First-principles data

cubic Ni4MgCa in No. 216 was studied in r²SCAN, where its shear modulus of elasticity equals 55.9 GPa, its tensile modulus equals 145 GPa, its Poisson ratio equals 0.29, its ρ equals 5.93 g/cc, its bulk modulus under hydrostatic loading equals 117 GPa and its universal anisotropy index A^U equals 0.16.
Within r²SCAN, tetragonal Mg4La3 in No. 139 is found to have a NN Mg–Mg separation of 3.11 Å and a NN La–La separation of 3.51 Å.
Within r²SCAN+rVV10, monoclinic PtTe2S6 in No. 12 is found to have an elastic tensor component C46 of 0.7 GPa.
Within r²SCAN, trigonal SrCdS2O8 in No. 147 is found to have an electron density-of-states effective mass of 0.61 m_e, a N_c at 300 K of 1.2e+19 cm⁻³, an E_CB2 − E_CB1 of 2.96 eV, an effective mass of holes of 3.2 m_e, a DOS effective mass m*_DOS (holes) of 6.4 m_e and a hole effective density of states (Nv) at 300 K of 4.1e+20 cm⁻³.
hexagonal Ag6Y2Ca in No. 191 was studied in r²SCAN, where its width of the hyperbolic region equals 0.00 eV and its mean imaginary part of the interband dielectric function from 800 to 2500 nm equals 37.
trigonal NpAg2Se3 in No. 157 was studied in HSE, where its calculated direct band gap equals 1.69 eV.
Within r²SCAN, SrB2S4 in Cc is found to have a CBM effective mass of 1.20 m_e.
NaUO2(CO3) in Pmn21 was studied in r²SCAN+U, where its electron effective mass along the a axis equals 24 m_e and its electron effective mass along b equals 39 m_e.
orthorhombic AuYBaSi3 in No. 69 was studied in r²SCAN, where its unscreened free-carrier plasma energy ħω_p equals 2.89 eV, its minimum Drude plasma frequency over polarization directions equals 2.59 eV, its lowest plasmon frequency equals 12.65 eV, its opaque-surface solar absorptance α_sol equals 55 %, its visible transmittance T_vis at a film thickness of 10 nm equals 25 % and its width of the hyperbolic region equals 0.00 eV.
Within r²SCAN+U, triclinic SnNi2Na3O6 in No. 2 is found to have a formation energy relative to the convex hull of 11 meV/atom, a ρ of 5.17 g/cc and a formation energy per atom including spin-orbit coupling of -1.646 eV/atom.
CeAc2NiO6 in C2/m was studied in r²SCAN+U, where its maximum integrated spin magnetization within an atomic sphere equals 1.69 μ_B.
Within r²SCAN+rVV10, trigonal Os2Th4Br3 in No. 164 is found to have a formation energy from the elements of -1.1 eV/atom.